DFT results

α-Al₂O₃(0001) slab with a fluorinated surface holding 10.2 F per nm², reaction Al(OCH3)* + F* + CH3OH(g) → Al(OCH3)2* + HF(g) at a top Al atom (originally bonded to 3 F and 3 O), in a rebuilt form of the surface, 1.37 nm² cell; rev-vdW-DF2//r2SCAN+rVV10 (remark: not checked against measurements; the starting site has a lower form; the surface has many rebuilt forms, and lower ones may exist); reaction energy of the ligand's uptake -0.15 eV
fluorine-terminated m-HfO₂(-111) with a F surface density of 18.3 nm⁻², reaction Hf* + F* + CH3COOH(g) → Hf(CH3COO)* + HF(g) at a top Hf atom (originally bonded to already come out onto the surface, 6.3 Å from its site, and has 6 F), in a rebuilt form of the surface, 1.31 nm² cell; HSE06-D3(BJ)//r2SCAN+rVV10 (remark: not checked against measurements; a state may be metastable; the surface has many rebuilt forms, and lower ones may exist; the surface is metastable, as it has a lower form); reaction energy of the ligand's uptake -0.33 eV